First-principles data

According to rVV10, a neutral B interstitial defect in Sr3Au9Ag2 (space group No. 12) (28-atom cell, from the pure elements) (remark: doubtful: it includes the strain energy of another functional's geometry) has a formation energy E_f of 2.37 eV.